DFT results

1. CoGe2 in Cmce: r²SCAN incompressibility 145 GPa